Computed values

WC run on Ba2TaSnO6 in Fm-3m (remark: doubtful: the cell and its end members may not have kept one structure) finished: formation energy referenced to the Pm-3m phases of BaSnO3 and BaTaO3 = 24.14 meV atom⁻¹